{"formula": "CuGa2Te4", "sg": "P-42m", "xc": "GGA-PBEsol", "remark": "without LO-TO splitting", "highest Γ-point phonon frequency [cm-1]": 226}
{"formula": "C8H9NSe", "sg": "No. 2", "case": "at 1 GPa", "xc": "HSE06+D3(BJ)", "remark": "without LO-TO splitting", "highest Γ-point phonon frequency [cm-1]": 3261}
{"formula": "Na2HfF6", "sg": "P-31m", "xc": "PET-MAD-S 1.6 (machine-learned potential)", "remark": "without LO-TO splitting", "highest Γ-point phonon frequency [cm-1]": 578}
{"formula": "HfCoGe2 (hafnium cobalt germanide)", "sg": "No. 129", "xc": "SevenNet-0 (machine-learned potential)", "remark": "without LO-TO splitting", "highest Γ-point phonon frequency [cm-1]": 233}
{"formula": "RuPt4Zn", "sg": "P4/mmm", "xc": "HSE06", "remark": "without LO-TO splitting", "highest Γ-point phonon frequency [cm-1]": 227}
{"formula": "Y6RuO12 (yttrium ruthenium oxide)", "sg": "No. 148", "xc": "MACE-MPA-0 (machine-learned potential)", "remark": "without LO-TO splitting", "highest Γ-point phonon frequency [cm-1]": 634}
{"formula": "C28H16N2", "sg": "No. 15", "case": "at 1.5 GPa", "xc": "PET-MAD-S 1.6+D3(BJ) (machine-learned potential)", "remark": "doubtful: it relaxed to a cell whose proportions differ from the given one's by over 8%; without LO-TO splitting", "highest Γ-point phonon frequency [cm-1]": 3219}
{"formula": "MgAgHg2Te4 (magnesium silver mercury telluride)", "sg": "No. 40", "xc": "GGA-PBEsol", "remark": "without LO-TO splitting", "highest Γ-point phonon frequency [cm-1]": 247}
{"formula": "C14H10N2", "sg": "No. 14", "case": "at 2 GPa", "xc": "rVV10", "remark": "doubtful: the cell may not be fully relaxed; without LO-TO splitting", "highest Γ-point phonon frequency [cm-1]": 3452}
{"formula": "Fe-In compound Fe5In", "sg": "No. 164", "xc": "PET-OMat-S (machine-learned potential)", "remark": "without LO-TO splitting", "highest Γ-point phonon frequency [cm-1]": 280}
{"formula": "Ba-Pd-Cu-Zn compound Ba4PdCuZn2", "sg": "No. 187", "xc": "rVV10", "remark": "without LO-TO splitting", "highest Γ-point phonon frequency [cm-1]": 161}
{"formula": "Zn8SeTe7", "sg": "No. 25", "xc": "PET-OMat-S+D3(BJ) (machine-learned potential)", "remark": "without LO-TO splitting", "highest Γ-point phonon frequency [cm-1]": 208}
{"formula": "Cd3GeO4", "sg": "No. 1", "xc": "SevenNet-0 (machine-learned potential)", "remark": "without LO-TO splitting", "highest Γ-point phonon frequency [cm-1]": 670}
{"formula": "Sc5In3", "sg": "I4/mmm", "xc": "MACE-MPA-0 (machine-learned potential)", "remark": "without LO-TO splitting", "highest Γ-point phonon frequency [cm-1]": 203}
{"formula": "Re-Pt-Cu compound Re3Pt12Cu", "sg": "No. 123", "xc": "GGA-PBEsol", "remark": "without LO-TO splitting", "highest Γ-point phonon frequency [cm-1]": 193}
{"formula": "Pd-Pb compound PdPb3", "sg": "No. 59", "xc": "PET-OMat-S (machine-learned potential)", "remark": "without LO-TO splitting", "highest Γ-point phonon frequency [cm-1]": 126}